Calculated properties

With AM05, we obtain for W2HfTiO8 (space group Cmm2) (remark: doubtful: it includes the strain energy of another functional's geometry) a mixing energy relative to WTiO<sub>4</sub> and WHfO<sub>4</sub> in the P-421m structure of -0.631 meV per atom.